Simulation summary

Within HSE06, Ga$_{3}$YB$_{4}$O$_{12}$ in R32 (at 16 GPa) is found to have a calculated direct band gap of 7.359 eV.
Within r²SCAN, Pt$_{2}$Co$_{3}$W$_{3}$ in Pmm2 is found to have a DOS within ~0.2 eV of E$_{F}$ of 0.701 states/eV per atom, a spin polarization near E$_{F}$ of -30.55 % and a largest local magnetic moment (spin contribution) of 2.019 μ_B.
Within PBEsol, HgCd$_{2}$MgS$_{4}$ in I$\bar{4}$2m (+1.6% uniaxial strain along [100], other dimensions held) is found to have an electron band mass of 0.14 m₀.
Within PBE0, Sc$_{6}$TeO$_{12}$ in R$\bar{3}$ is found to have a calculated direct band gap of 6.272 eV and a 50th-percentile optical transition energy of 10.77 eV.
Within r²SCAN, GaCu$_{2}$YCa in Imm2 (on the lattice of CaYIr2Ga) is found to have a bulk elastic modulus of 59 GPa.
Within r²SCAN, RhSrBaH$_{5}$ in Imm2 (+2.4% uniaxial strain along [100]) is found to have an electron band mass of 0.68 m₀.
Within LDA, C$_{6}$H$_{9}$N$_{3}$S$_{2}$ in P2$_{1}$ (at 0.5 GPa) is found to have a calculated direct band gap of 1.701 eV.
Within PET-OMAD-S (machine-learned potential), Ta4AlSn in I422 is found to have a formation energy of 0.03 eV per atom.